Simulation summary

r2SCANh gives LaAsS3 in P21/m, No. 11 (remark: without LO-TO splitting) a highest Γ-point phonon frequency of 415 1/cm.